According to r²SCAN, SnCo (space group No. 11) (on the lattice of AuSn) has a DOS near EF (about ±0.2 eV) of 0.632 states/eV per atom, an average vF of 4.712 10⁵ m/s, a spin polarization P close to the Fermi level of -34.94 % and a maximum spin magnetic moment on a single atom of 1.903 μB.

At the HSEsol level, In₅N₂P₂As (space group No. 160) shows a DOS near EF (about ±0.2 eV) of 0.060 states/eV per atom.

At the MGGAC level, SnZn₂AuBa (space group No. 107) shows a DOS near EF (about ±0.2 eV) of 0.370 states/eV per atom.

According to GGA-PBEsol, GaGd₃O (space group No. 221) (remark: not the ground state) has a DOS near EF (about ±0.2 eV) of 1.025 states/eV per atom, a spin polarization P close to the Fermi level of -51.34 %, an arithmetic mean of the Voigt and Reuss shear moduli of 50.10 GPa, a polycrystalline Young's modulus (Hill) of 126.0 GPa, a single-crystal elastic constant C11 of 173.3 GPa and a single-crystal elastic constant C12 of 43.27 GPa.

According to OFR2, NaO₃ (sodium ozonide) (space group No. 4) (-0.5% uniaxial strain along [001]) has a DOS near EF (about ±0.2 eV) of 1.150 states/eV per atom.

At the r2SCAN+rVV10 level, GaSrP (space group No. 129) shows a DOS near EF (about ±0.2 eV) of 0.173 states/eV per atom.

According to OFR2, Ir₂Nb₃Zr₃ (space group No. 155) (on the lattice of Ti3Nb3Ir2) has a DOS near EF (about ±0.2 eV) of 0.731 states/eV per atom.

At the HSE level, PbTi (space group No. 63) shows a DOS near EF (about ±0.2 eV) of 0.355 states/eV per atom and an average vF of 3.262 10⁵ m/s.

According to HSE, Sc₄Sb₃Se (space group No. 25) has a DOS near EF (about ±0.2 eV) of 0.298 states/eV per atom.

At the HSE level, RhIr (space group No. 166) shows a DOS near EF (about ±0.2 eV) of 0.783 states/eV per atom and an average vF of 8.282 10⁵ m/s.

According to r2SCAN-L, GaPd₂Pt (space group No. 123) has a DOS near EF (about ±0.2 eV) of 0.890 states/eV per atom and an average vF of 3.260 10⁵ m/s.

At the optB88-vdW level, AgScSi (space group No. 187) shows a DOS near EF (about ±0.2 eV) of 0.513 states/eV per atom and an average vF of 4.639 10⁵ m/s.

According to HSE, RuNb₄ (space group No. 87) has a DOS near EF (about ±0.2 eV) of 0.504 states/eV per atom.

At the r2SCAN+SOC level, ZnPtTiMg (space group No. 216) shows a DOS near EF (about ±0.2 eV) of 0.443 states/eV per atom and an average vF of 2.872 10⁵ m/s.

According to HSE, IrPdHf₂ (space group No. 225) (on the lattice of Hf2MnIr) has a DOS near EF (about ±0.2 eV) of 0.523 states/eV per atom.

According to GGA-PBEsol, γ-titanium aluminide has a DOS near EF (about ±0.2 eV) of 0.929 states/eV per atom and an average vF of 3.606 10⁵ m/s.